Calculated properties

crystal & case & functional & remark & stable defect charge from VBM to CBM of amorphous InGa3Zn2O8 [e] \\
\hline
In on Al's site near the interface of amorphous Al2O3 on amorphous InGa3Zn2O8 & 0.1 Å into the amorphous InGa3Zn2O8 from interface 1, at a site bonded to 5 O & TASK & one site in one model; shallow levels aren't counted & 0.00 \\